Relaxed structures from a DFT study of La on Mo's site in free-standing monolayer 2H-MoTe2

They can include metastable forms and reference structures, such as a clean host or a free molecule. Learned potentials proposed many of the starting structures, and made any amorphous part.

A slab (LaMo35Te72, charge -2, net moment 3 μB), relaxed in HSE06:
108
Lattice="21.0747 0 0 -10.5374 18.2512 0 0 0 20" pbc="T T F"
Te 0.006 2.375 8.082
Te -8.512 17.076 8.071
Te 8.508 17.062 8.065
Te 7.02 2.021 8.217
Te 10.54 2.028 8.214
Te 14.061 2.018 8.217
Te 5.261 5.069 8.215
Te 8.779 5.066 8.222
Te 12.302 5.065 8.222
Te 15.82 5.064 8.216
Te -1.773 5.229 8.158
Te 1.777 5.228 8.163
Te -3.52 8.15 8.21
Te 7.027 8.11 8.218
Te 10.539 8.108 8.214
Te 14.051 8.109 8.217
Te 0 8.181 8.206
Te 3.52 8.15 8.209
Te -5.245 11.136 8.198
Te 5.241 11.133 8.197
Te -1.749 11.165 8.204
Te 1.744 11.164 8.205
Te 8.775 11.151 8.221
Te 12.299 11.153 8.223
Te -6.939 14.124 8.198
Te 6.934 14.117 8.202
Te -3.471 14.166 8.21
Te -0.002 14.185 8.201
Te 3.464 14.162 8.207
Te -5.141 17.182 8.154
Te -1.73 17.225 8.211
Te 1.727 17.223 8.211
Te 5.136 17.175 8.154
Te 3.445 1.991 8.307
Te 17.642 1.984 8.31
Te 10.538 14.229 8.265
Mo 10.536 -0.001 10.001
Mo 5.28 3.049 10.001
Mo 8.783 3.031 10.001
Mo 12.298 3.03 10.001
Mo 15.801 3.045 10.001
Mo -1.727 3.319 10.001
Mo 1.737 3.311 10.001
Mo -3.517 6.141 10.001
Mo 3.522 6.143 10.001
Mo 7.015 6.084 10.001
Mo 10.54 6.082 10.001
Mo 14.065 6.083 10.001
Mo 0.001 6.184 10.001
Mo -5.268 9.137 10.001
Mo 5.266 9.135 10.001
Mo 8.784 9.117 10.001
Mo 12.295 9.116 10.001
Mo -1.757 9.162 10.001
Mo 1.757 9.161 10.001
Mo -6.969 12.121 10.001
Mo -3.496 12.147 10.001
Mo 3.492 12.144 10.001
Mo 6.966 12.112 10.001
Mo -0.003 12.174 10.001
Mo 10.536 12.16 10.001
Mo -8.641 15.112 10
Mo 8.64 15.109 10
Mo -5.196 15.183 10.001
Mo -1.731 15.192 10.001
Mo 1.727 15.189 10.001
Mo 5.186 15.174 10.001
Mo -6.811 18.1 10.001
Mo 6.807 18.09 10.001
Mo -3.471 18.23 10.001
Mo 3.468 18.228 10.001
La 10.527 18.249 9.998
Te 3.445 1.991 11.695
Te 17.642 1.984 11.692
Te 10.538 14.229 11.736
Te 7.02 2.021 11.785
Te 10.54 2.028 11.788
Te 14.061 2.018 11.785
Te 5.261 5.068 11.787
Te 8.779 5.066 11.78
Te 12.302 5.065 11.78
Te 15.82 5.064 11.786
Te -1.773 5.228 11.844
Te 1.777 5.228 11.84
Te -3.52 8.15 11.792
Te 7.027 8.11 11.784
Te 10.539 8.108 11.787
Te 14.051 8.109 11.785
Te 0 8.181 11.797
Te 3.52 8.15 11.793
Te -5.245 11.136 11.804
Te 5.241 11.133 11.805
Te -1.749 11.165 11.798
Te 1.744 11.164 11.797
Te 8.775 11.151 11.781
Te 12.298 11.153 11.779
Te -6.94 14.124 11.803
Te 6.934 14.118 11.799
Te -3.471 14.166 11.792
Te -0.002 14.185 11.801
Te 3.465 14.162 11.794
Te -5.142 17.183 11.847
Te -1.73 17.225 11.791
Te 1.727 17.223 11.79
Te 5.137 17.175 11.847
Te 0.006 2.372 11.919
Te -8.515 17.077 11.929
Te 8.51 17.064 11.935

A slab (LaMo35Te72, charge -2, net moment 1 μB), relaxed in HSE06:
108
Lattice="21.0747 0 0 -10.5374 18.2512 0 0 0 20" pbc="T T F"
Te 0.004 2.339 8.066
Te -8.524 17.095 8.052
Te 8.499 17.07 8.078
Te 7.03 2.026 8.217
Te 10.541 2.03 8.212
Te 14.059 2.024 8.214
Te 5.266 5.074 8.216
Te 8.781 5.073 8.213
Te 12.297 5.07 8.217
Te 15.815 5.067 8.212
Te -1.774 5.199 8.168
Te 1.777 5.177 8.199
Te -3.514 8.143 8.206
Te 3.514 8.143 8.195
Te 7.023 8.114 8.217
Te 10.537 8.116 8.213
Te 14.051 8.111 8.214
Te 0.003 8.161 8.204
Te -5.242 11.137 8.198
Te 5.24 11.132 8.196
Te -1.747 11.16 8.201
Te 1.746 11.158 8.204
Te 8.776 11.16 8.218
Te 12.299 11.158 8.217
Te -6.941 14.13 8.191
Te 6.93 14.117 8.191
Te -3.471 14.174 8.204
Te -0.001 14.185 8.2
Te 3.468 14.167 8.206
Te -5.171 17.206 8.198
Te -1.727 17.225 8.198
Te 1.728 17.226 8.207
Te 5.144 17.188 8.164
Te 3.49 2.012 8.256
Te 17.628 1.99 8.289
Te 10.54 14.238 8.266
Mo 5.276 3.046 9.998
Mo 8.79 3.046 9.997
Mo 12.299 3.036 9.997
Mo 15.809 3.043 9.998
Mo 1.782 3.2 9.999
Mo -1.73 3.267 9.999
Mo -3.521 6.132 9.998
Mo 7.026 6.086 9.997
Mo 10.538 6.087 9.997
Mo 14.06 6.082 9.997
Mo -0.017 6.159 9.998
Mo 3.529 6.155 9.998
Mo -5.262 9.131 9.997
Mo 1.761 9.148 9.997
Mo 5.254 9.132 9.998
Mo 8.78 9.128 9.998
Mo 12.295 9.123 9.997
Mo -1.752 9.153 9.997
Mo -6.973 12.125 9.997
Mo 3.493 12.148 9.998
Mo 6.967 12.12 9.998
Mo -3.489 12.152 9.997
Mo -0.001 12.169 9.997
Mo 10.538 12.164 9.998
Mo -8.633 15.129 9.999
Mo 8.626 15.102 9.999
Mo -5.203 15.171 9.997
Mo -1.729 15.2 9.997
Mo 1.73 15.194 9.997
Mo 5.195 15.184 9.999
Mo 6.83 18.119 9.999
La -10.535 18.248 10.003
Mo -6.885 18.19 9.999
Mo -3.443 18.234 9.997
Mo -0.001 18.248 9.997
Mo 3.469 18.233 9.998
Te 3.49 2.012 11.741
Te 17.627 1.99 11.708
Te 10.541 14.236 11.731
Te 7.031 2.026 11.778
Te 10.54 2.03 11.782
Te 14.058 2.024 11.781
Te 5.266 5.074 11.779
Te 8.782 5.073 11.782
Te 12.297 5.07 11.778
Te 15.815 5.068 11.784
Te -1.775 5.201 11.828
Te 1.777 5.178 11.797
Te -3.514 8.143 11.789
Te 3.514 8.143 11.8
Te 7.023 8.114 11.778
Te 10.537 8.115 11.782
Te 14.051 8.112 11.78
Te 0.003 8.161 11.791
Te -5.242 11.137 11.795
Te 5.239 11.132 11.799
Te -1.747 11.16 11.793
Te 1.745 11.158 11.791
Te 8.776 11.159 11.778
Te 12.3 11.157 11.778
Te -6.939 14.129 11.804
Te 6.929 14.116 11.807
Te -3.471 14.174 11.789
Te -0.002 14.184 11.795
Te 3.467 14.167 11.789
Te -5.169 17.206 11.797
Te -1.727 17.225 11.796
Te 1.727 17.225 11.788
Te 5.143 17.188 11.833
Te 0.004 2.344 11.935
Te -8.52 17.093 11.948
Te 8.495 17.069 11.924

A slab (LaMo35Te72, charge +1), relaxed in r2SCAN+rVV10:
108
Lattice="21.2375 0 0 -10.6187 18.3922 0 0 0 20" pbc="T T F"
Te 0.006 2.399 8.097
Te 1.794 5.25 8.142
Te -8.539 17.199 8.096
Te 8.56 17.204 8.08
Te -5.175 17.32 8.143
Te 7.071 2.043 8.211
Te 14.158 2.046 8.211
Te 10.62 2.053 8.197
Te 5.305 5.103 8.209
Te 8.85 5.11 8.214
Te 12.39 5.111 8.206
Te 15.928 5.111 8.206
Te -1.797 5.245 8.168
Te -3.552 8.205 8.195
Te -0.002 8.225 8.208
Te 3.551 8.199 8.211
Te 7.088 8.171 8.197
Te 10.621 8.174 8.206
Te 14.152 8.171 8.204
Te -5.289 11.213 8.195
Te -1.76 11.245 8.2
Te 1.762 11.247 8.192
Te 5.292 11.217 8.198
Te 8.851 11.238 8.211
Te 12.39 11.238 8.206
Te -6.975 14.214 8.168
Te 6.985 14.221 8.165
Te -3.496 14.278 8.208
Te 0.002 14.295 8.192
Te 3.5 14.282 8.211
Te 5.19 17.331 8.164
Te -1.742 17.368 8.21
Te 1.742 17.366 8.198
Te 3.475 2.007 8.254
Te 17.74 2.022 8.252
Te 10.621 14.352 8.252
La 0 0 9.999
Mo 10.624 0.018 10.003
Mo 5.287 3.055 10.002
Mo 8.848 3.052 10.003
Mo 12.381 3.067 10.002
Mo 15.933 3.069 10.002
Mo -1.794 3.284 10.001
Mo 1.807 3.322 10.001
Mo 3.534 6.148 10.002
Mo 7.066 6.136 10.003
Mo 10.624 6.134 10.003
Mo 14.161 6.132 10.002
Mo -3.555 6.183 10.002
Mo 0.016 6.18 10.002
Mo -1.783 9.217 10.003
Mo 1.773 9.228 10.003
Mo 5.328 9.192 10.003
Mo 8.847 9.188 10.003
Mo 12.391 9.198 10.003
Mo 15.923 9.193 10.003
Mo -7.042 12.222 10.002
Mo -3.528 12.24 10.003
Mo 3.522 12.237 10.003
Mo 7.045 12.232 10.002
Mo 0.005 12.264 10.003
Mo 10.625 12.264 10.002
Mo -8.672 15.197 10.001
Mo 8.681 15.204 10.001
Mo -5.259 15.315 10.002
Mo -1.74 15.314 10.003
Mo 1.74 15.323 10.003
Mo 5.268 15.303 10.002
Mo -6.84 18.297 10.001
Mo 6.888 18.308 10.001
Mo -3.526 18.377 10.002
Mo 3.498 18.378 10.002
Te 3.474 2.006 11.748
Te 17.74 2.022 11.75
Te 10.621 14.353 11.75
Te 7.071 2.043 11.793
Te 14.159 2.046 11.793
Te 10.62 2.053 11.808
Te 5.305 5.102 11.795
Te 8.85 5.109 11.791
Te 12.39 5.111 11.799
Te 15.928 5.11 11.798
Te -1.797 5.243 11.836
Te -3.553 8.205 11.811
Te -0.002 8.224 11.798
Te 3.551 8.198 11.795
Te 7.089 8.171 11.808
Te 10.621 8.175 11.799
Te 14.152 8.171 11.802
Te -5.29 11.214 11.81
Te -1.761 11.245 11.807
Te 1.763 11.247 11.814
Te 5.292 11.217 11.808
Te 8.851 11.239 11.793
Te 12.39 11.239 11.799
Te -6.976 14.215 11.836
Te 6.986 14.222 11.839
Te -3.497 14.279 11.798
Te 0.002 14.295 11.814
Te 3.501 14.282 11.795
Te 5.191 17.331 11.839
Te -1.743 17.368 11.796
Te 1.742 17.367 11.807
Te 0.006 2.397 11.904
Te 1.793 5.249 11.862
Te -8.54 17.2 11.904
Te 8.562 17.205 11.92
Te -5.176 17.321 11.861

A slab (LaMo35Te72, charge +1), relaxed in rev-vdW-DF2:
108
Lattice="21.2289 0 0 -10.6145 18.3848 0 0 0 20" pbc="T T F"
Te 0.001 2.383 8.066
Te -1.786 5.234 8.135
Te 1.784 5.235 8.125
Te -6.975 14.222 8.135
Te 6.981 14.225 8.135
Te -8.551 17.194 8.066
Te 8.564 17.201 8.067
Te -5.189 17.312 8.125
Te 5.196 17.318 8.135
Te 3.461 1.998 8.24
Te 7.061 2.037 8.196
Te 14.163 2.04 8.196
Te 17.755 2.008 8.238
Te 10.614 2.053 8.18
Te 5.295 5.097 8.195
Te 8.841 5.104 8.195
Te 12.386 5.106 8.193
Te 15.93 5.102 8.193
Te -3.55 8.194 8.187
Te -0.001 8.221 8.191
Te 3.549 8.192 8.192
Te 7.084 8.165 8.181
Te 10.615 8.174 8.193
Te 14.144 8.166 8.182
Te -5.293 11.214 8.187
Te -1.76 11.241 8.179
Te 1.762 11.241 8.177
Te 5.294 11.215 8.187
Te 8.848 11.245 8.196
Te 12.383 11.245 8.193
Te -3.496 14.274 8.191
Te 0.001 14.29 8.177
Te 3.499 14.277 8.193
Te 10.617 14.372 8.238
Te -1.745 17.362 8.192
Te 1.746 17.362 8.188
La 0.009 0.006 9.999
Mo 10.616 0.02 10.001
Mo 5.278 3.049 10.001
Mo 8.84 3.051 10.001
Mo 12.383 3.056 10.001
Mo 15.942 3.057 10.001
Mo -1.797 3.297 10
Mo 1.8 3.311 10
Mo 3.524 6.145 10.001
Mo 7.062 6.13 10.001
Mo 10.615 6.129 10.001
Mo 14.162 6.131 10.001
Mo -3.533 6.157 10.001
Mo 0.005 6.173 10.001
Mo -1.779 9.217 10.001
Mo 1.775 9.22 10.001
Mo 5.325 9.184 10.001
Mo 8.838 9.196 10.001
Mo 12.391 9.199 10.001
Mo 15.907 9.184 10.001
Mo -7.049 12.246 10.001
Mo -3.522 12.236 10.001
Mo 3.521 12.236 10.001
Mo 7.05 12.25 10.001
Mo 0.002 12.258 10.001
Mo 10.618 12.277 10.001
Mo -8.659 15.181 10.001
Mo 8.666 15.185 10.001
Mo -5.266 15.303 10.001
Mo -1.742 15.312 10.001
Mo 1.743 15.316 10.001
Mo 5.273 15.301 10.001
Mo -6.848 18.288 10
Mo 6.869 18.297 10
Mo -3.53 18.363 10.001
Mo 3.52 18.366 10.001
Te 3.461 1.998 11.761
Te 7.061 2.037 11.806
Te 14.163 2.04 11.806
Te 17.756 2.008 11.763
Te 10.614 2.053 11.822
Te 5.294 5.097 11.807
Te 8.841 5.104 11.807
Te 12.386 5.106 11.809
Te 15.93 5.101 11.809
Te -3.55 8.194 11.816
Te -0.001 8.22 11.812
Te 3.549 8.192 11.81
Te 7.085 8.165 11.822
Te 10.615 8.174 11.809
Te 14.144 8.166 11.821
Te -5.293 11.214 11.816
Te -1.76 11.241 11.824
Te 1.762 11.241 11.826
Te 5.295 11.216 11.815
Te 8.848 11.246 11.806
Te 12.383 11.245 11.809
Te -3.496 14.274 11.811
Te 0.001 14.29 11.826
Te 3.499 14.277 11.809
Te 10.617 14.373 11.763
Te -1.746 17.362 11.811
Te 1.746 17.362 11.815
Te 0.001 2.382 11.934
Te -1.785 5.233 11.866
Te 1.784 5.235 11.877
Te -6.976 14.222 11.866
Te 6.982 14.226 11.866
Te -8.552 17.195 11.934
Te 8.565 17.201 11.934
Te -5.189 17.312 11.877
Te 5.196 17.318 11.867

A slab (LaMo35Te72, net moment 1 μB), relaxed in rev-vdW-DF2:
108
Lattice="21.2289 0 0 -10.6145 18.3848 0 0 0 20" pbc="T T F"
Te -0.001 2.376 8.059
Te 1.789 5.231 8.146
Te -6.981 14.219 8.148
Te -8.558 17.196 8.058
Te 8.579 17.209 8.07
Te -5.19 17.319 8.143
Te 3.478 2.009 8.246
Te 7.067 2.039 8.196
Te 10.613 2.048 8.188
Te 14.156 2.041 8.193
Te 17.741 2.019 8.239
Te 5.299 5.102 8.197
Te 8.841 5.105 8.196
Te 12.383 5.106 8.194
Te 15.925 5.105 8.193
Te -1.79 5.23 8.151
Te -3.547 8.198 8.186
Te 0 8.218 8.195
Te 3.546 8.197 8.191
Te 7.08 8.167 8.191
Te 10.613 8.172 8.195
Te 14.146 8.167 8.186
Te -5.289 11.213 8.185
Te -1.759 11.24 8.183
Te 1.762 11.241 8.185
Te 5.289 11.215 8.188
Te 8.845 11.239 8.195
Te 12.383 11.238 8.193
Te 6.988 14.222 8.154
Te -3.497 14.275 8.192
Te 0.002 14.289 8.183
Te 3.501 14.277 8.192
Te 10.618 14.354 8.24
Te 5.197 17.324 8.154
Te -1.743 17.358 8.187
Te 1.743 17.357 8.185
La 0.025 0.014 9.998
Mo 10.615 0.007 10.002
Mo 5.294 3.057 10.003
Mo 8.842 3.057 10.002
Mo 12.383 3.059 10.001
Mo 15.928 3.061 10
Mo -1.789 3.274 10.001
Mo 1.783 3.283 10.003
Mo 7.068 6.129 10.004
Mo 10.612 6.127 10.002
Mo 14.156 6.132 10.001
Mo -3.545 6.169 10.002
Mo 0.002 6.179 10.004
Mo 3.539 6.165 10.005
Mo -1.777 9.217 10.004
Mo 1.775 9.218 10.006
Mo 5.314 9.189 10.006
Mo 8.841 9.194 10.003
Mo 12.388 9.194 10.001
Mo 15.913 9.187 10.002
Mo -7.044 12.231 10.001
Mo -3.521 12.237 10.002
Mo 3.522 12.24 10.005
Mo 7.045 12.23 10.003
Mo 0 12.257 10.005
Mo 10.616 12.263 10.001
Mo -8.672 15.198 9.999
Mo 8.685 15.211 10
Mo -5.263 15.297 10.001
Mo -1.744 15.314 10.003
Mo 1.747 15.315 10.003
Mo 5.265 15.296 10.002
Mo -6.88 18.288 10.001
Mo 6.901 18.301 10
Mo -3.506 18.367 10.002
Mo 3.5 18.371 10.001
Te 3.478 2.007 11.758
Te 7.068 2.038 11.809
Te 10.614 2.049 11.816
Te 14.157 2.042 11.808
Te 17.74 2.018 11.761
Te 5.3 5.1 11.811
Te 8.842 5.104 11.81
Te 12.384 5.106 11.808
Te 15.924 5.104 11.808
Te -3.549 8.197 11.819
Te -0.002 8.217 11.815
Te 3.546 8.196 11.821
Te 7.082 8.167 11.818
Te 10.615 8.172 11.809
Te 14.146 8.167 11.816
Te -5.29 11.213 11.818
Te -1.761 11.24 11.825
Te 1.762 11.242 11.826
Te 5.291 11.216 11.822
Te 8.847 11.24 11.81
Te 12.383 11.239 11.808
Te 6.99 14.224 11.85
Te -3.499 14.276 11.812
Te 0.001 14.291 11.824
Te 3.502 14.279 11.815
Te 10.618 14.355 11.76
Te 5.198 17.326 11.848
Te -1.743 17.358 11.817
Te 1.744 17.359 11.819
Te -0.002 2.373 11.942
Te -1.792 5.228 11.854
Te 1.788 5.229 11.862
Te -6.982 14.219 11.853
Te -8.559 17.196 11.941
Te 8.58 17.21 11.929
Te -5.192 17.318 11.859

A slab (LaMo35Te72, charge -1), relaxed in rev-vdW-DF2:
108
Lattice="21.2289 0 0 -10.6145 18.3848 0 0 0 20" pbc="T T F"
Te -8.539 17.186 8.04
Te -0.007 2.325 8.058
Te 1.785 5.216 8.147
Te -6.967 14.215 8.141
Te 6.991 14.231 8.148
Te 8.6 17.229 8.054
Te -5.18 17.311 8.139
Te 7.066 2.035 8.191
Te 10.611 2.046 8.191
Te 14.145 2.044 8.196
Te 17.699 2.038 8.21
Te 5.297 5.098 8.194
Te 8.839 5.105 8.196
Te 12.378 5.11 8.189
Te 15.917 5.113 8.196
Te -1.793 5.189 8.19
Te -3.542 8.196 8.173
Te -0.005 8.21 8.187
Te 3.54 8.194 8.188
Te 7.078 8.17 8.188
Te 10.613 8.177 8.196
Te 14.148 8.172 8.191
Te -5.284 11.212 8.185
Te -1.757 11.236 8.181
Te 1.763 11.239 8.178
Te 5.289 11.222 8.188
Te 8.848 11.248 8.194
Te 12.385 11.248 8.191
Te -3.49 14.272 8.187
Te 0.006 14.288 8.182
Te 3.503 14.284 8.187
Te 5.226 17.343 8.19
Te -1.738 17.355 8.186
Te 1.746 17.354 8.174
Te 3.472 1.997 8.259
Te 10.62 14.379 8.259
Mo 5.3 3.054 10
Mo 8.836 3.054 9.999
Mo 12.374 3.071 9.999
Mo 15.916 3.067 10
Mo -1.811 3.173 10
Mo 1.748 3.261 10
Mo 7.066 6.13 10
Mo 10.611 6.13 9.999
Mo 14.141 6.133 9.999
Mo -3.559 6.192 10
Mo 0.018 6.183 10
Mo 3.538 6.162 10
Mo -5.301 9.188 9.999
Mo -1.779 9.211 9.999
Mo 1.767 9.218 9.999
Mo 5.31 9.191 9.999
Mo 8.838 9.2 9.999
Mo 12.388 9.205 9.999
Mo -7.04 12.233 10
Mo -3.516 12.238 9.999
Mo 3.516 12.246 9.999
Mo 7.048 12.239 10
Mo 0.005 12.254 9.999
Mo 10.619 12.268 10
Mo -8.637 15.198 10
Mo 8.665 15.242 10
Mo -5.252 15.289 10
Mo -1.742 15.31 9.999
Mo 1.749 15.32 9.999
Mo 5.269 15.278 10
Mo -6.865 18.266 10
La -10.566 18.357 10
Mo -3.5 18.365 10
Mo 0.007 18.382 9.999
Mo 3.473 18.372 10
Mo 6.964 18.366 10
Te 3.472 1.997 11.741
Te 10.62 14.379 11.74
Te 7.066 2.035 11.808
Te 10.611 2.045 11.808
Te 14.145 2.044 11.803
Te 17.699 2.038 11.79
Te 5.297 5.098 11.805
Te 8.839 5.105 11.803
Te 12.378 5.11 11.81
Te 15.917 5.113 11.803
Te -1.793 5.189 11.81
Te -3.542 8.196 11.826
Te -0.005 8.21 11.812
Te 3.54 8.195 11.811
Te 7.078 8.17 11.811
Te 10.613 8.177 11.803
Te 14.148 8.172 11.808
Te -5.284 11.212 11.814
Te -1.757 11.236 11.817
Te 1.763 11.239 11.821
Te 5.289 11.221 11.811
Te 8.848 11.248 11.805
Te 12.385 11.247 11.808
Te -3.49 14.271 11.812
Te 0.006 14.288 11.817
Te 3.503 14.284 11.812
Te 5.226 17.343 11.809
Te -1.738 17.355 11.813
Te 1.746 17.354 11.825
Te -0.007 2.325 11.943
Te 1.785 5.217 11.852
Te -6.967 14.215 11.859
Te 6.991 14.231 11.851
Te 8.6 17.229 11.946
Te -5.18 17.311 11.86
Te -8.539 17.186 11.96

A slab (LaMo35Te72, charge -2, net moment 1 μB), relaxed in rev-vdW-DF2:
108
Lattice="21.2289 0 0 -10.6145 18.3848 0 0 0 20" pbc="T T F"
Te 0.011 2.352 8.035
Te -8.629 17.239 8.043
Te 8.583 17.199 8.034
Te -1.781 5.225 8.143
Te 5.2 17.314 8.143
Te 3.51 2.029 8.227
Te 7.077 2.04 8.193
Te 10.619 2.041 8.191
Te 14.171 2.032 8.191
Te 5.304 5.108 8.195
Te 8.848 5.106 8.191
Te 12.394 5.101 8.196
Te 15.94 5.096 8.191
Te 1.79 5.206 8.178
Te -3.539 8.199 8.186
Te 0.004 8.218 8.185
Te 3.542 8.201 8.175
Te 7.076 8.171 8.194
Te 10.617 8.17 8.191
Te 14.157 8.168 8.19
Te -5.288 11.225 8.178
Te -1.764 11.245 8.179
Te 1.758 11.241 8.183
Te 5.283 11.217 8.176
Te 8.842 11.237 8.195
Te 12.387 11.236 8.194
Te -7.021 14.248 8.18
Te 7.001 14.231 8.178
Te -3.512 14.284 8.184
Te -0.006 14.29 8.179
Te 3.5 14.273 8.185
Te 10.612 14.331 8.23
Te -5.235 17.342 8.181
Te -1.75 17.351 8.177
Te 1.745 17.35 8.186
Te 17.773 1.995 8.269
La 21.191 0.021 10.001
Mo 5.31 3.064 9.998
Mo 8.852 3.064 9.997
Mo 12.395 3.05 9.997
Mo 15.936 3.056 9.998
Mo 1.797 3.212 9.999
Mo -1.737 3.28 9.999
Mo 7.079 6.129 9.998
Mo 10.619 6.126 9.997
Mo 14.17 6.126 9.997
Mo -3.534 6.169 9.998
Mo -0.014 6.193 9.998
Mo 3.553 6.194 9.999
Mo -5.304 9.2 9.997
Mo -1.767 9.222 9.998
Mo 1.777 9.216 9.998
Mo 5.297 9.198 9.999
Mo 8.846 9.19 9.998
Mo 12.388 9.187 9.998
Mo -7.037 12.22 9.998
Mo -3.522 12.246 9.998
Mo 3.521 12.238 9.999
Mo 7.028 12.211 9.999
Mo -0.005 12.259 9.998
Mo 10.616 12.254 9.999
Mo 8.729 15.223 10
Mo -8.747 15.256 10
Mo -5.262 15.294 9.998
Mo -1.752 15.312 9.998
Mo 1.745 15.304 9.998
Mo 5.245 15.3 9.999
Mo 6.905 18.249 9.999
Mo -6.972 18.335 9.999
Mo -3.486 18.37 9.998
Mo -0.005 18.378 9.997
Mo 3.506 18.361 9.998
Te 17.772 1.996 11.728
Te 3.511 2.029 11.77
Te 7.078 2.04 11.802
Te 10.619 2.041 11.804
Te 14.171 2.033 11.804
Te 5.305 5.108 11.801
Te 8.848 5.106 11.805
Te 12.394 5.101 11.798
Te 15.939 5.097 11.804
Te 1.79 5.206 11.819
Te -3.539 8.199 11.809
Te 0.004 8.218 11.811
Te 3.542 8.201 11.822
Te 7.076 8.171 11.803
Te 10.617 8.169 11.804
Te 14.157 8.168 11.804
Te -5.287 11.225 11.817
Te -1.764 11.245 11.817
Te 1.758 11.242 11.814
Te 5.283 11.217 11.822
Te 8.843 11.236 11.802
Te 12.387 11.236 11.803
Te -7.02 14.247 11.818
Te 7 14.231 11.821
Te -3.511 14.284 11.812
Te -0.006 14.29 11.816
Te 3.499 14.273 11.812
Te 10.613 14.331 11.769
Te -5.234 17.342 11.816
Te -1.75 17.352 11.818
Te 1.744 17.351 11.809
Te -1.782 5.226 11.854
Te 5.198 17.315 11.854
Te 0.011 2.353 11.964
Te -8.628 17.239 11.956
Te 8.581 17.199 11.966
